Simulation summary

Q: What does PET-OMat-S (machine-learned potential) give for Zr$_{2}$AuCu (space group I4/mmm, #139) (remark: doubtful: it relaxed to a cell whose proportions differ from the given one's by over 8%)?
A: The E$_{form}$ is -0.29 eV/atom.